First-principles data

AgY3Zn (Cmcm) by r2SCAN meta-GGA → field gradient Vzz (Ag) -0.98 ×10²¹ V/m², field gradient's asymmetry (Ag) 0.26, field gradient Vzz (Zn) -0.64 ×10²¹ V/m², field gradient's asymmetry (Zn) 0.54, quadrupole coupling size (Zn) 1.88 MHz, highest NQR line (Zn) 0.537 MHz
GaIrSc2 (P4/mmm) by r2SCAN meta-GGA → field gradient Vzz (Ir) -5.18 ×10²¹ V/m², field gradient's asymmetry (Ir) 0.00
In2La6Zn (P-62m) by r2SCAN meta-GGA → field gradient Vzz (Zn) 4.66 ×10²¹ V/m², field gradient's asymmetry (Zn) 0.02, quadrupole coupling size (Zn) 13.8 MHz, highest NQR line (Zn) 4.13 MHz, field gradient Vzz (In) 17.4 ×10²¹ V/m², field gradient's asymmetry (In) 0.07
AgAu2Bi2 (P4/mbm) by r2SCAN meta-GGA → field gradient Vzz (Au) -4.03 ×10²¹ V/m², field gradient's asymmetry (Au) 0.36, quadrupole coupling size (Au) 53.3 MHz, highest NQR line (Au) 27.2 MHz
Ag2HgS3SiTe (Cm) by r2SCAN+rVV10 → field gradient Vzz (Hg) 20.7 ×10²¹ V/m², field gradient's asymmetry (Hg) 0.85, quadrupole coupling size (Hg) 194 MHz, highest NQR line (Hg) 108 MHz
Ir2Mg3Sr (P6/mmm) by r2SCAN meta-GGA → field gradient Vzz (Ir) -16.0 ×10²¹ V/m², field gradient's asymmetry (Ir) 0.50, quadrupole coupling size (Ir) 315 MHz, highest NQR line (Ir) 164 MHz
CoGa4Ir5 (P4/mmm) by r2SCAN meta-GGA → field gradient Vzz (Co) 0.97 ×10²¹ V/m², quadrupole coupling size (Co) 9.81 MHz, highest NQR line (Co) 2.10 MHz
IrPdRh6 (C2/m) by r2SCAN meta-GGA → field gradient Vzz (Ir) -1.67 ×10²¹ V/m², field gradient's asymmetry (Ir) 0.29, quadrupole coupling size (Ir) 32.9 MHz, highest NQR line (Ir) 16.7 MHz